Calculated properties

Calculations on an O atom (of a hydroxyl; neighbours In at 2.20 Å (which has 5 O), In at 2.23 Å (6 O), In at 2.25 Å (6 O); H at 1.012 Å; 1.01 Å from the defect) at an O vacancy holding two H (charge +2; as one H on metal and a hydroxyl; the missing O was bonded to 4 In; nearest metals In at 2.1 Å, In at 2.2 Å, In at 2.3 Å, In at 2.6 Å and In at 3.6 Å) in indium gallium oxide (amorphous, 2 In per 1 Ga) with LAK ΔSCF on r2SCAN geometries (remark: a learned potential made the glass; without the cell's charged background, about 0.2 eV higher per unit of positive charge) yield an O 1s chemical shift in binding energy, referenced to the average of all O sites in the defect-free film of 1.52 eV.